Crystal, Symmetry, System, Functional, Average Te 3d5/2 binding energy in the initial-state approximation [eV], Span of 3d5/2 core-level energies over all tellurium sites without final-state effects [eV]
zirconium tritelluride, P21/m, element: Te, "r2SCAN, initial state alone", 571.74, 0.39